{"formula": "Y2TiO5", "sg": "P21/c", "case": "no spin", "xc": "r2SCAN meta-GGA", "formation energy per atom [eV per atom]": -3.69}
{"formula": "MnScO3", "sg": "Cc", "xc": "r2SCAN meta-GGA", "maximum on-site magnetic moment [Bohr magnetons]": 3.21, "volume magnetization μ0M [T]": 0.00, "energy gain of the FM state over the most stable alternative spin configuration [meV per magnetic atom]": -14, "measured": "MnScO3 (hexagonal YMnO3 type, P63cm): ordered moment = 4 μB (for Mn, approximate, neutron diffraction)"}